Within LDA, the (10-10) surface of Al$_2$MoTi$_3$ [P-3m1, trigonal] (film 3.9 angstroms in thickness) is found to have an E$_{vac}$ − E$_F$ of 4.1 eV.
Ba replacing Sr (BaSr) in SnSrS$_2$ [Cm, monoclinic] (12.5% Ba substitution) was studied in r²SCAN, where its calculated largest eigenvalue gap in the neighborhood of the Fermi level equals 0.757 eV and its calculated energy gap between occupied and unoccupied states equals 0.757 eV.
Within GGA-PBEsol, Nb$_4$Ti$_2$ZrHfGe$_4$ [Amm2, orthorhombic] is found to have a density of states N(E) averaged over approximately E$_F$ ± 0.4 eV of 0.551 states/eV per atom and an energy of mixing ΔE$_{mix}$ (reference states: HfTiNb$_2$Ge$_2$ and ZrTiNb$_2$Ge$_2$, both in space group I4mm) of 0.158 meV per atom.
Ir$_4$TiSc$_3$ [P4/mmm, tetragonal] was studied in GGA-PBEsol, where its ΔH$_f$ equals -1.0 eV per atom.
A (001) surface slab of NbTa$_4$C$_5$ (~9 Å thick, outermost Ta replaced by Ti) was studied in HSE, where its calculated E$_g$ equals 0.0 eV.
Within LDA, Al$_4$PAs$_2$Sb [Amm2, orthorhombic] is found to have a calculated largest eigenvalue gap in the neighborhood of the Fermi level of 0.751 eV and a calculated energy gap between occupied and unoccupied states of 0.751 eV.
Within SevenNet-0 (machine-learned potential), ZnCd$_4$S$_5$ [I-4, tetragonal] is found to have a ΔH$_f$ of -0.7 eV per atom.
IrRuBaO$_6$ [P312, trigonal] was studied in GGA-PBEsol, where its mean atomic volume equals 15 Å³ per atom.
Bi$_2$Ca$_3$Sb [P6$_3$/mcm, hexagonal] was studied in SCAN+rVV10, where its calculated E$_g$ equals 0.0 eV.
Within r²SCAN, the (010) surface of WTi$_4$ [P2$_1$/m, monoclinic] (film 4.6 angstroms in thickness) is found to have a mean nearest-neighbour distance of 2.561 Å, a geometric slab thickness excluding atomic radii of 2.708 Å and a minimum interatomic distance of 2.535 Å.
Within HSE, a (100)-oriented surface of SrZn₂GeSi [I4mm] (thickness t = 4.3 Å) is found to have an E$_{vac}$ − E$_F$ of 3.3 eV.
The (110) surface of Pt$_3$Co [Pmmm, orthorhombic] (film 6.6 angstroms in thickness) was studied in HSE, where its net magnetic moment μ equals 0.9 Bohr magnetons per atom.